Computed values

| Crystal | Symmetry | Functional | Formation energy from the elements [eV atom⁻¹] |
|---|---|---|---|
| magnesium zinc indium telluride Mg3Zn8InTe12 | P1 | HSEsol | -0.63 |
| lithium strontium bismuth iodide Li2SrBiI | R-3m | HSE06+D3 | -1.15 |
| lanthanum rhodium telluride La3RhTe2 | I4/mmm | r²SCAN+rVV10 | -1.43 |
| sodium titanium boride Na2Ti5B12 | R-3m | r²SCAN+rVV10 | -0.85 |
| cesium potassium niobium fluoride Cs2KNbF6 | I4/mmm | r2SCAN | -3.08 |
| Rb3KV4F24 | R-3 | r2SCAN | -3.11 |
| Tm6ZnSb2 | P-62m | r2SCAN | -0.70 |
| calcium manganese oxide CaMn3O6 | P2_1/c | r²SCAN+U | -2.29 |
| La2Hf3NTe2 | I4/mmm | r2SCAN | -1.29 |
| Zn2Ta3O5N3 | Cmc21 | PBEsol | -1.75 |
| rubidium hafnium nitride RbHf9N10 | P-6m2 | r2SCAN | -1.79 |
| La2O2(O2) | C2/m | PBEsol | -2.85 |
| molybdenum aluminum silicide MoAlSi | I4mm | r2SCAN | -0.31 |
| holmium erbium tungsten boride HoErWB6 | Pbam | r²SCAN+rVV10 | -0.69 |
| actinium gallium nitride Ac2GaN3 | Cmcm | r²SCAN+rVV10 | -0.88 |
| LiSbO2 | C2/c | r2SCAN | -1.71 |